KAlH4 in P3221, metal: K, role: anode, start: crystal; DFT (r2SCAN) (remark: the crystal is unstable); mean discharge potential against potassium with a lower cut-off of 0.05 V 0.24 V